DFT results

When CsK3Cd2H8 (P-3m1) is calculated with DFT (r2SCAN), the electron effective mass m$_{n}$* (density of states) is 0.94 m_e, the effective density of states in the conduction band at 300 K is 2.3e+19 cm⁻³, the energy of the next conduction band above the lowest one is 1.52 eV, the effective mass of a hole (m*$_{h}$) is 3.6 m_e, the density of states effective mass of holes is 9.6 m_e and the effective density of states in the valence band at 300 K is 7.5e+20 cm⁻³.
When LiB2N2H11 (P21/c) is calculated with r2SCAN+rVV10, the electron effective mass m$_{n}$* (density of states) is 2.3 m_e, the effective density of states in the conduction band at 300 K is 8.7e+19 cm⁻³, the energy of the next conduction band above the lowest one is 0.04 eV, the effective mass of a hole (m*$_{h}$) is 4.0 m_e, the density of states effective mass of holes is 7.5 m_e and the effective density of states in the valence band at 300 K is 5.1e+20 cm⁻³.
We ran r2SCAN+rVV10 on K$_{6}$AlP$_{3}$ (potassium aluminum phosphide) (P2$_{1}$/m) and found that its electron effective mass m$_{n}$* (density of states) is 0.29 m_e, its effective density of states in the conduction band at 300 K is 3.9e+18 cm⁻³, its energy of the next conduction band above the lowest one is 0.74 eV, its effective mass of a hole (m*$_{h}$) is 2.0 m_e, its density of states effective mass of holes is 2.2 m_e and its effective density of states in the valence band at 300 K is 8e+19 cm⁻³.
When MgMnSi$_{4}$O$_{10}$ (P4/ncc) is calculated with r2SCAN+U, the electron effective mass m$_{n}$* (density of states) is 0.64 m_e, the effective density of states in the conduction band at 300 K is 1.3e+19 cm⁻³, the gap to the next-higher conduction band in the same spin channel is 0.40 eV, the density of states effective mass of holes is 20 m_e, the effective density of states in the valence band at 300 K is 2.3e+21 cm⁻³ and the VB1–VB2 splitting in the spin channel of the VBM is 0.00 eV.
When Ba$_{2}$AlNbO$_{6}$ (barium aluminum niobium oxide) (R$\bar{3}$m) is calculated with DFT (r2SCAN), the electron effective mass m$_{n}$* (density of states) is 1.1 m_e, the effective density of states in the conduction band at 300 K is 3e+19 cm⁻³, the energy of the next conduction band above the lowest one is 0.23 eV, the effective mass of a hole (m*$_{h}$) is 3.2 m_e, the density of states effective mass of holes is 2.9 m_e and the effective density of states in the valence band at 300 K is 1.3e+20 cm⁻³.
We ran DFT (r2SCAN) on Sr$_{2}$YAg$_{5}$S$_{6}$ (strontium yttrium silver sulfide) (C2/m) and found that its electron effective mass m$_{n}$* (density of states) is 0.53 m_e, its effective density of states in the conduction band at 300 K is 9.8e+18 cm⁻³, its energy of the next conduction band above the lowest one is 0.50 eV, its effective mass of a hole (m*$_{h}$) is 1.2 m_e, its density of states effective mass of holes is 1.8 m_e and its effective density of states in the valence band at 300 K is 5.9e+19 cm⁻³.
We ran r2SCAN+rVV10 on C11H9NO4 (P-1) and found that its electron effective mass m$_{n}$* (density of states) is 4.6 m_e, its effective density of states in the conduction band at 300 K is 2.5e+20 cm⁻³, its energy of the next conduction band above the lowest one is 0.05 eV, its effective mass of a hole (m*$_{h}$) is 2.1 m_e, its density of states effective mass of holes is 2.5 m_e and its effective density of states in the valence band at 300 K is 9.9e+19 cm⁻³.
When CuAsS$_{2}$ (R$\bar{3}$) is calculated with DFT (r2SCAN), the electron effective mass m$_{n}$* (density of states) is 4.6 m_e, the effective density of states in the conduction band at 300 K is 2.5e+20 cm⁻³, the energy of the next conduction band above the lowest one is 0.36 eV, the effective mass of a hole (m*$_{h}$) is 1.3 m_e, the density of states effective mass of holes is 1.7 m_e and the effective density of states in the valence band at 300 K is 5.5e+19 cm⁻³.
When Ba$_{3}$Al$_{2}$N$_{4}$ (barium aluminum nitride) (Pnna) is calculated with DFT (r2SCAN), the electron effective mass m$_{n}$* (density of states) is 0.61 m_e, the effective density of states in the conduction band at 300 K is 1.2e+19 cm⁻³, the energy of the next conduction band above the lowest one is 0.39 eV, the effective mass of a hole (m*$_{h}$) is 1.8 m_e, the density of states effective mass of holes is 4.3 m_e and the effective density of states in the valence band at 300 K is 2.3e+20 cm⁻³.
When MgHfO3 (R3c) is calculated with DFT (r2SCAN), the electron effective mass m$_{n}$* (density of states) is 8.4 m_e, the effective density of states in the conduction band at 300 K is 6.1e+20 cm⁻³, the energy of the next conduction band above the lowest one is 0.00 eV, the effective mass of a hole (m*$_{h}$) is 3.3 m_e, the density of states effective mass of holes is 7.6 m_e and the effective density of states in the valence band at 300 K is 5.3e+20 cm⁻³.
We ran r2SCAN+U on KU$_{2}$O$_{6}$ (potassium uranium oxide) (F$\bar{4}$3m) and found that its electron effective mass m$_{n}$* (density of states) is 29 m_e, its effective density of states in the conduction band at 300 K is 3.9e+21 cm⁻³, its gap to the next-higher conduction band in the same spin channel is 0.29 eV, its ΔE from CBM to opposite-spin CBM is 0.06 eV, its density of states effective mass of holes is 37 m_e and its effective density of states in the valence band at 300 K is 5.7e+21 cm⁻³.
We ran DFT (r2SCAN) on YGaNpO$_{6}$ (yttrium gallium neptunium oxide) (P$\bar{3}$1c) and found that its electron effective mass m$_{n}$* (density of states) is 9.0 m_e, its effective density of states in the conduction band at 300 K is 6.8e+20 cm⁻³, its gap to the next-higher conduction band in the same spin channel is 0.00 eV, its ΔE from CBM to opposite-spin CBM is 0.14 eV, its density of states effective mass of holes is 28 m_e and its effective density of states in the valence band at 300 K is 3.8e+21 cm⁻³.
When Na$_{5}$CrCl$_{8}$ (sodium chromium chloride) (Cmmm) is calculated with r2SCAN+U+rVV10, the electron effective mass m$_{n}$* (density of states) is 6.4 m_e, the effective density of states in the conduction band at 300 K is 4e+20 cm⁻³, the gap to the next-higher conduction band in the same spin channel is 0.00 eV, the ΔE from CBM to opposite-spin CBM is 1.35 eV, the effective mass of a hole (m*$_{h}$) is 15 m_e and the density of states effective mass of holes is 7.7 m_e.
We ran DFT (r2SCAN) on Cs$_{2}$SrThO$_{4}$ (cesium strontium thorium oxide) (P2/m) and found that its electron effective mass m$_{n}$* (density of states) is 0.72 m_e, its effective density of states in the conduction band at 300 K is 1.5e+19 cm⁻³, its energy of the next conduction band above the lowest one is 0.17 eV, its effective mass of a hole (m*$_{h}$) is 1.6 m_e, its density of states effective mass of holes is 3.3 m_e and its effective density of states in the valence band at 300 K is 1.5e+20 cm⁻³.
When K$_{3}$SmNb$_{2}$O$_{8}$ (potassium samarium niobium oxide) (P$\bar{3}$m1) is calculated with DFT (r2SCAN), the electron effective mass m$_{n}$* (density of states) is 1.8 m_e, the effective density of states in the conduction band at 300 K is 6e+19 cm⁻³, the energy of the next conduction band above the lowest one is 0.00 eV, the effective mass of a hole (m*$_{h}$) is 5.0 m_e, the density of states effective mass of holes is 11 m_e and the effective density of states in the valence band at 300 K is 8.7e+20 cm⁻³.
We ran r2SCAN+rVV10 on Y$_{3}$In$_{3}$ZrSe$_{8}$ (yttrium indium zirconium selenide) (R$\bar{3}$m) and found that its electron effective mass m$_{n}$* (density of states) is 1.3 m_e, its effective density of states in the conduction band at 300 K is 3.6e+19 cm⁻³, its energy of the next conduction band above the lowest one is 0.19 eV, its effective mass of a hole (m*$_{h}$) is 0.24 m_e, its density of states effective mass of holes is 0.27 m_e and its effective density of states in the valence band at 300 K is 3.5e+18 cm⁻³.
When Ga2TiF6 (P-3m1) is calculated with r2SCAN+U+rVV10, the electron effective mass m$_{n}$* (density of states) is 15 m_e, the effective density of states in the conduction band at 300 K is 1.5e+21 cm⁻³, the energy of the next conduction band above the lowest one is 0.00 eV, the effective mass of a hole (m*$_{h}$) is 0.38 m_e, the density of states effective mass of holes is 0.61 m_e and the effective density of states in the valence band at 300 K is 1.2e+19 cm⁻³.
We ran r2SCAN+U on Co$_{3}$TiO$_{8}$ (cobalt titanium oxide) (P6$_{3}$mc) and found that its electron effective mass m$_{n}$* (density of states) is 19 m_e, its effective density of states in the conduction band at 300 K is 2.1e+21 cm⁻³, its gap to the next-higher conduction band in the same spin channel is 0.00 eV, its effective mass of a hole (m*$_{h}$) is 18 m_e, its density of states effective mass of holes is 22 m_e and its effective density of states in the valence band at 300 K is 2.7e+21 cm⁻³.
We ran r2SCAN+rVV10 on Rb$_{2}$TiBr$_{4}$F$_{2}$ (I4/mmm) and found that its electron effective mass m$_{n}$* (density of states) is 3.9 m_e, its effective density of states in the conduction band at 300 K is 1.9e+20 cm⁻³, its energy of the next conduction band above the lowest one is 0.79 eV, its effective mass of a hole (m*$_{h}$) is 1.2 m_e, its density of states effective mass of holes is 2.0 m_e and its effective density of states in the valence band at 300 K is 6.9e+19 cm⁻³.
When PbGdCuS$_{3}$ (lead gadolinium copper sulfide) (Cmcm) is calculated with DFT (r2SCAN), the electron effective mass m$_{n}$* (density of states) is 4.4 m_e, the effective density of states in the conduction band at 300 K is 2.3e+20 cm⁻³, the gap to the next-higher conduction band in the same spin channel is 0.00 eV, the effective mass of a hole (m*$_{h}$) is 2.1 m_e, the density of states effective mass of holes is 3.1 m_e and the effective density of states in the valence band at 300 K is 1.3e+20 cm⁻³.
We ran r2SCAN+U+rVV10 on C12H18MnO14S2 (P-1) and found that its electron effective mass m$_{n}$* (density of states) is 3.9 m_e, its effective density of states in the conduction band at 300 K is 2e+20 cm⁻³, its gap to the next-higher conduction band in the same spin channel is 0.29 eV, its ΔE from CBM to opposite-spin CBM is 0.00 eV, its density of states effective mass of holes is 13 m_e and its effective density of states in the valence band at 300 K is 1.2e+21 cm⁻³.
We ran r2SCAN+rVV10 on Rb$_{2}$Se$_{2}$ (rubidium selenide) (P$\bar{6}$2m) and found that its electron effective mass m$_{n}$* (density of states) is 0.81 m_e, its effective density of states in the conduction band at 300 K is 1.8e+19 cm⁻³, its energy of the next conduction band above the lowest one is 0.16 eV, its effective mass of a hole (m*$_{h}$) is 2.5 m_e, its density of states effective mass of holes is 5.1 m_e and its effective density of states in the valence band at 300 K is 2.9e+20 cm⁻³.
When Na$_{2}$CuHgBr$_{6}$ (sodium copper mercury bromide) (P1) is calculated with r2SCAN+rVV10, the electron effective mass m$_{n}$* (density of states) is 9.8 m_e, the effective density of states in the conduction band at 300 K is 7.7e+20 cm⁻³, the gap to the next-higher conduction band in the same spin channel is 1.27 eV, the effective mass of a hole (m*$_{h}$) is 8.0 m_e, the density of states effective mass of holes is 7.7 m_e and the effective density of states in the valence band at 300 K is 5.4e+20 cm⁻³.
We ran r2SCAN+rVV10 on Rb$_{2}$ZnSeS (P2$_{1}$/m) and found that its electron effective mass m$_{n}$* (density of states) is 0.31 m_e, its effective density of states in the conduction band at 300 K is 4.2e+18 cm⁻³, its energy of the next conduction band above the lowest one is 0.79 eV, its effective mass of a hole (m*$_{h}$) is 1.2 m_e, its density of states effective mass of holes is 3.6 m_e and its effective density of states in the valence band at 300 K is 1.7e+20 cm⁻³.
We ran r2SCAN+rVV10 on C7H11N3O2S (P-1) and found that its electron effective mass m$_{n}$* (density of states) is 5.5 m_e, its effective density of states in the conduction band at 300 K is 3.2e+20 cm⁻³, its energy of the next conduction band above the lowest one is 0.25 eV, its effective mass of a hole (m*$_{h}$) is 4.3 m_e, its density of states effective mass of holes is 9.5 m_e and its effective density of states in the valence band at 300 K is 7.3e+20 cm⁻³.
When KAg4F7 (Cm) is calculated with DFT (r2SCAN), the electron effective mass m$_{n}$* (density of states) is 11 m_e, the effective density of states in the conduction band at 300 K is 9.7e+20 cm⁻³, the gap to the next-higher conduction band in the same spin channel is 0.00 eV, the effective mass of a hole (m*$_{h}$) is 7.2 m_e, the density of states effective mass of holes is 5.7 m_e and the effective density of states in the valence band at 300 K is 3.5e+20 cm⁻³.
When Fr$_{4}$KBr$_{5}$ (francium potassium bromide) (I4/m) is calculated with r2SCAN+rVV10, the electron effective mass m$_{n}$* (density of states) is 0.34 m_e, the effective density of states in the conduction band at 300 K is 5e+18 cm⁻³, the energy of the next conduction band above the lowest one is 1.39 eV, the effective mass of a hole (m*$_{h}$) is 4.3 m_e, the density of states effective mass of holes is 11 m_e and the effective density of states in the valence band at 300 K is 9e+20 cm⁻³.
We ran r2SCAN+rVV10 on LaPoCl (P4/nmm) and found that its electron effective mass m$_{n}$* (density of states) is 0.50 m_e, its effective density of states in the conduction band at 300 K is 8.8e+18 cm⁻³, its energy of the next conduction band above the lowest one is 0.81 eV, its effective mass of a hole (m*$_{h}$) is 0.48 m_e, its density of states effective mass of holes is 0.98 m_e and its effective density of states in the valence band at 300 K is 2.4e+19 cm⁻³.
When NbRhGe (F-43m) is calculated with DFT (r2SCAN), the electron effective mass m$_{n}$* (density of states) is 0.60 m_e, the effective density of states in the conduction band at 300 K is 1.2e+19 cm⁻³, the energy of the next conduction band above the lowest one is 0.61 eV, the effective mass of a hole (m*$_{h}$) is 0.47 m_e, the density of states effective mass of holes is 1.8 m_e and the effective density of states in the valence band at 300 K is 6e+19 cm⁻³.
When K2Y4Cu4Se9 (C2/m) is calculated with DFT (r2SCAN), the electron effective mass m$_{n}$* (density of states) is 1.2 m_e, the effective density of states in the conduction band at 300 K is 3.2e+19 cm⁻³, the energy of the next conduction band above the lowest one is 0.54 eV, the effective mass of a hole (m*$_{h}$) is 0.79 m_e, the density of states effective mass of holes is 1.0 m_e and the effective density of states in the valence band at 300 K is 2.6e+19 cm⁻³.
When rhombohedral TmTl2CsCl6 (R3) is calculated with r2SCAN+rVV10, the electron effective mass m$_{n}$* (density of states) is 2.9 m_e, the effective density of states in the conduction band at 300 K is 1.2e+20 cm⁻³, the energy of the next conduction band above the lowest one is 0.28 eV, the effective mass of a hole (m*$_{h}$) is 4.6 m_e, the density of states effective mass of holes is 7.5 m_e and the effective density of states in the valence band at 300 K is 5.1e+20 cm⁻³.
When C$_{13}$H$_{20}$BrNO$_{4}$ (P$\bar{1}$) is calculated with r2SCAN+rVV10, the electron effective mass m$_{n}$* (density of states) is 5.8 m_e, the effective density of states in the conduction band at 300 K is 3.5e+20 cm⁻³, the energy of the next conduction band above the lowest one is 0.19 eV, the effective mass of a hole (m*$_{h}$) is 22 m_e, the density of states effective mass of holes is 10 m_e and the effective density of states in the valence band at 300 K is 8.4e+20 cm⁻³.